Computed values

We ran the Boltzmann equation for a metal (on r2SCAN's electron-phonon coupling, with PBEsol's spin-orbit correction) on ScHfN2 (I4_1/amd) (spin-orbit: if heavy) and found that its intrinsic (phonon-limited) resistivity ρe-ph at room temperature (r²SCAN plus SOC correction, if any) is 11.33 μΩ-cm, its lowest principal value of ρe-ph at room temperature from r2SCAN with any correction for spin-orbit interaction is 10.73 μΩ-cm, its ratio of worst-direction to best-direction resistivity in r2SCAN, after any SOC correction is 1.19, its electron MFP at room temperature (r²SCAN, incl. SOC correction if any) is 9.6 nm, its electron transport relaxation time τtr at room temperature (Drude model, r2SCAN, incl. any SOC correction) is 9.5 fs and its r2SCAN resistivity of a square wire of width 8 nm at room temperature, including any spin-orbit correction is 19.9 μΩ-cm.